DFT results

elementary step IrO(cod)(ads) → IrO(ads) + cod(ads) on Ir(100), cod: 1,5-cyclooctadiene; rev-vdW-DF2 (remark: this method puts whole depositions too far uphill); reaction energy E_rxn, non-interacting separate adsorbates: -0.86 eV